Calculated properties

r²SCAN with HSE06 band edges + a polaron self-interaction correction run on baddeleyite (zirconia), F_{O}, 4e Wyckoff site, 3 Zr + 1 O neighbours, mean distance 2.21 Å, most favourable growth conditions, Δμ_F = -4.97 eV and Δμ_O = -5.42 eV relative to the elemental phases (remark: not checked against measurements) finished: ΔEf(q = 0) with the Fermi energy at the VBM = 0.54 eV
r²SCAN with HSE06 band edges run on GaAl7N8 (Cm), Zn_{Al}, ordered alloy, 2a site coordinated by 4 N at an average distance of 1.90 Å, under the growth conditions most favorable for this defect, Δμ_Zn = 0 eV and Δμ_Al = -2.23 eV relative to the elemental phases (remark: not checked against measurements) finished: ΔEf(q = -1) with the Fermi energy at the VBM = 3.73 eV, formation energy with the Fermi level at midgap = 1.12 eV
r²SCAN with HSE06 band edges run on anatase titanium dioxide, Sc_{Ti}, under the most favourable growth conditions for the dopant, Δμ_Sc = -8.03 eV and Δμ_Ti = -7.8 eV relative to the elemental phases (remark: not checked against measurements) finished: ΔEf(q = +3) with the Fermi energy at the VBM = -0.20 eV, ΔEf(q = +2) with the Fermi energy at the VBM = 0.55 eV, ΔEf(q = +1) with the Fermi energy at the VBM = 1.61 eV, ΔEf(q = -1) with the Fermi energy at the VBM = 2.69 eV, formation energy with the Fermi level at midgap = 0.88 eV
r²SCAN+rVV10 with HSE06 band edges run on h-boron nitride, P_{N}, under the most favourable growth conditions for the dopant, Δμ_P = 0 eV and Δμ_N = -1.82 eV relative to the elemental phases (remark: not converged with the cell's size; not checked against measurements) finished: ΔEf(q = 0) with the Fermi energy at the VBM = 3.64 eV, ΔEf(q = -1) with the Fermi energy at the VBM = 8.52 eV, ΔEf(q = -2) with the Fermi energy at the VBM = 14.02 eV, formation energy with the Fermi level at midgap = 3.64 eV
r²SCAN with HSE06 band edges run on B4 zinc oxide, Ru_{i}, at the chemical-potential limit giving the lowest formation energy, Δμ(Ru) = 0 eV (elemental reference) (remark: a lower state may be missing; not checked against measurements) finished: ΔEf(q = +2) with the Fermi energy at the VBM = 1.28 eV, ΔEf(q = +1) with the Fermi energy at the VBM = 3.40 eV, ΔEf(q = 0) with the Fermi energy at the VBM = 5.83 eV, formation energy with the Fermi level at midgap = 3.82 eV
HSE06 run on ferroelectric orthorhombic hafnium oxide, Ru_{i}, each chemical potential set to the energy per atom of the pure element (remark: a lower state may be missing; a hybrid suits this metal reservoir poorly; not checked against measurements) finished: ΔEf(q = 0) with the Fermi energy at the VBM = 5.86 eV, ΔEf(q = -2) with the Fermi energy at the VBM = 15.57 eV
r²SCAN+rVV10 with HSE06 band edges run on zinc-blende aluminum antimonide, N_{i}, at the chemical-potential limit giving the lowest formation energy, Δμ(N) = -2.87 eV (elemental reference) (remark: a lower state may be missing; not checked against measurements) finished: ΔEf(q = +1) with the Fermi energy at the VBM = 4.08 eV, ΔEf(q = 0) with the Fermi energy at the VBM = 4.24 eV, ΔEf(q = -1) with the Fermi energy at the VBM = 5.08 eV, ΔEf(q = -3) with the Fermi energy at the VBM = 7.31 eV, formation energy with the Fermi level at midgap = 4.20 eV
r²SCAN with HSE06 band edges + a hydrogenic model with r²SCAN's band mass run on 4H-silicon carbide (P6_3mc), N_{C}, at the 2b Wyckoff position, CN = 4 (Si), d_avg = 1.88 Å, growth conditions most favourable for incorporation, Δμ(N) = -2.23 eV, Δμ(C) = -0.59 eV, zero = pure element (remark: not checked against measurements) finished: ΔEf(q = 0) with the Fermi energy at the VBM = 1.89 eV
r²SCAN+rVV10 with HSE06 band edges run on t-tellurium, Si_{Te}, under the most favourable growth conditions for the dopant, Δμ_Si = -0.24 eV and Δμ_Te = 0 eV relative to the elemental phases (remark: an unsure finite-size correction; not converged with the cell's size; not checked against measurements) finished: ΔEf(q = 0) with the Fermi energy at the VBM = 1.72 eV
r²SCAN+rVV10 with HSE06 band edges run on In3AlAs4 (P-43m), Co_{Al}, alloy with ordered site occupancies, growth conditions best suited to forming the defect, μ_Co − μ_Co(elemental) = -0.22 eV, μ_Al − μ_Al(elemental) = -0.85 eV (remark: not converged with the cell's size; not checked against measurements) finished: ΔEf(q = 0) with the Fermi energy at the VBM = 1.82 eV
r²SCAN with HSE06 band edges run on HZO (HfZrO4) (P-1), P_{Zr}, alloy with ordered site occupancies, growth conditions best suited to forming the defect, μ_P − μ_P(elemental) = 0 eV, μ_Zr − μ_Zr(elemental) = -4.17 eV (remark: not checked against measurements) finished: ΔEf(q = +1) with the Fermi energy at the VBM = -0.21 eV, ΔEf(q = 0) with the Fermi energy at the VBM = 3.24 eV, ΔEf(q = -1) with the Fermi energy at the VBM = 5.97 eV, formation energy with the Fermi level at midgap = 2.47 eV
r²SCAN with HSE06 band edges run on diamond-cubic germanium, Pt_{i}, at the chemical-potential limit giving the lowest formation energy, Δμ(Pt) = -1.02 eV (elemental reference) (remark: an unsure finite-size correction; a lower state may be missing; not checked against measurements) finished: ΔEf(q = 0) with the Fermi energy at the VBM = 2.72 eV, formation energy with the Fermi level at midgap = 2.72 eV
r²SCAN+rVV10 with HSE06 band edges run on tetragonal tin monoxide, Cl_{O}, under the most favourable growth conditions for the dopant, Δμ_Cl = -1.82 eV and Δμ_O = -2.93 eV relative to the elemental phases (remark: an unsure finite-size correction; not converged with the cell's size; not checked against measurements) finished: ΔEf(q = +1) with the Fermi energy at the VBM = 2.12 eV, formation energy with the Fermi level at midgap = 2.25 eV
r²SCAN with HSE06 band edges run on α-tellurium dioxide, As_{Te}, under the most favourable growth conditions for the dopant, Δμ_As = -1.24 eV and Δμ_Te = -0.61 eV relative to the elemental phases (remark: not checked against measurements) finished: ΔEf(q = +1) with the Fermi energy at the VBM = -0.13 eV, ΔEf(q = -1) with the Fermi energy at the VBM = 2.65 eV, formation energy with the Fermi level at midgap = 0.57 eV
HSE06 run on zinc-blende indium arsenide, Ba_{In}, each chemical potential set to the energy per atom of the pure element (remark: not checked against measurements) finished: ΔEf(q = 0) with the Fermi energy at the VBM = 0.82 eV
r²SCAN with HSE06 band edges run on GeSi3 (P-4m2), Na_{i}, atomically ordered alloy, growth limit most favourable to defect formation, sodium chemical potential of -0.42 eV measured from the element (remark: a lower state may be missing; not checked against measurements) finished: ΔEf(q = +1) with the Fermi energy at the VBM = 1.26 eV, formation energy with the Fermi level at midgap = 1.72 eV
r²SCAN with HSE06 band edges run on zinc-blende gallium arsenide, Ge_{Ga}, under the most favourable growth conditions for the dopant, Δμ_Ge = -0.05 eV and Δμ_Ga = -0.84 eV relative to the elemental phases (remark: not checked against measurements) finished: ΔEf(q = +1) with the Fermi energy at the VBM = -0.33 eV, ΔEf(q = -1) with the Fermi energy at the VBM = 2.75 eV, formation energy with the Fermi level at midgap = 0.35 eV
r²SCAN with HSE06 band edges run on beta-gallium oxide, Pd_{i}, at the chemical-potential limit giving the lowest formation energy, Δμ(Pd) = 0 eV (elemental reference) (remark: a lower state may be missing; an unsure finite-size correction; not checked against measurements) finished: ΔEf(q = +4) with the Fermi energy at the VBM = -3.01 eV, ΔEf(q = +3) with the Fermi energy at the VBM = -1.37 eV
r²SCAN with HSE06 band edges run on ferroelectric lithium niobate, Mo_{Nb}, under the most favourable growth conditions for the dopant, Δμ_Mo = -0.58 eV and Δμ_Nb = -3.27 eV relative to the elemental phases (remark: not checked against measurements) finished: ΔEf(q = +1) with the Fermi energy at the VBM = -3.04 eV, ΔEf(q = 0) with the Fermi energy at the VBM = 0.69 eV, ΔEf(q = -1) with the Fermi energy at the VBM = 4.59 eV, ΔEf(q = -2) with the Fermi energy at the VBM = 8.65 eV, formation energy with the Fermi level at midgap = -0.52 eV
r²SCAN with HSE06 band edges run on rutile tin dioxide (P4_2/mnm), Na_{Sn}, under the most favourable growth conditions for the dopant, Δμ_Na = -2.42 eV and Δμ_Sn = -3.41 eV relative to the elemental phases (remark: not checked against measurements) finished: ΔEf(q = 0) with the Fermi energy at the VBM = 7.07 eV, ΔEf(q = -1) with the Fermi energy at the VBM = 8.08 eV, formation energy with the Fermi level at midgap = 6.65 eV
r²SCAN with HSE06 band edges run on wurtzite aluminum nitride, C_{N}, under the most favourable growth conditions for the dopant, Δμ_C = 0 eV and Δμ_N = -2.87 eV relative to the elemental phases (remark: not checked against measurements) finished: ΔEf(q = +2) with the Fermi energy at the VBM = 1.66 eV, ΔEf(q = +1) with the Fermi energy at the VBM = 1.35 eV, ΔEf(q = 0) with the Fermi energy at the VBM = 2.21 eV, ΔEf(q = -1) with the Fermi energy at the VBM = 4.09 eV, formation energy with the Fermi level at midgap = 1.29 eV
r²SCAN with HSE06 band edges run on boron carbide (B4C) (Cm), Ti_{i}, at the chemical-potential limit giving the lowest formation energy, Δμ(Ti) = -3.05 eV (elemental reference) (remark: a lower state may be missing; not checked against measurements) finished: ΔEf(q = +2) with the Fermi energy at the VBM = 4.43 eV, ΔEf(q = +1) with the Fermi energy at the VBM = 5.86 eV, ΔEf(q = 0) with the Fermi energy at the VBM = 7.95 eV, ΔEf(q = -1) with the Fermi energy at the VBM = 10.53 eV, ΔEf(q = -2) with the Fermi energy at the VBM = 13.96 eV, ΔEf(q = -3) with the Fermi energy at the VBM = 17.96 eV
r²SCAN+rVV10 with HSE06 band edges run on zinc-blende InP (F-43m), Bi on P's site, in the growth that favours it most, with chemical potentials relative to the elements of -0.08 eV for Bi and -0.71 eV for P (remark: the defect may not keep this charge in a larger cell; not checked against measurements) finished: ΔEf(q = +2) with the Fermi energy at the VBM = 0.87 eV
r²SCAN with HSE06 band edges run on YAl3N4 (Cm), Co on Y's site, an ordered alloy, in the growth that favours it most, with chemical potentials relative to the elements of 0 eV for Co and -2.89 eV for Y (remark: the host itself is unstable; the chemical potentials are unsure; an unsure finite-size correction; not checked against measurements) finished: ΔEf(q = +4) with the Fermi energy at the VBM = -0.97 eV